First-principles data

InPdCa (space group P31m), point defect Au_Pd (next to 3 Ca and 6 In), 1 in 9 by GGA-PBEsol => ΔE_sub 0.21 eV
Sc5As4Se(010) (space group Immm), 10.8 Å film by HSE06 => density of states N(E) averaged over approximately E_F ± 0.2 eV 0.196 states/eV per atom
La3Ta2N6, (101) film, about 12 Å thick by GGA-PBEsol => calculated energy gap 0.00 eV
NiCoLaAs2, slab cut parallel to the (100) plane, about 8 Å thick by HSE06 => density of states N(E) averaged over approximately E_F ± 0.2 eV 0.256 states/eV per atom, spin polarization near the Fermi level 46.10 %, maximum local spin moment 1.727 μB
Sn3La5O (space group P6_3/mcm), point defect P_O, 1 in 4 by HSE06 => density of states N(E) averaged over approximately E_F ± 0.4 eV 0.403 states/eV per atom
CrRb3H6 (space group Fm-3m) by HSE06 => calculated largest energy gap near the Fermi level 4.580 eV, calculated gap between the highest occupied and lowest unoccupied levels 4.580 eV, maximum local spin moment 2.415 μB
AlAu2(100) (space group Pnma), 10.2 Å film by HSE06 => work function φ 4.62 eV
Sn3In2Mg3 (space group P-1) by AM05 => density of states N(E) averaged over approximately E_F ± 0.4 eV 0.414 states/eV per atom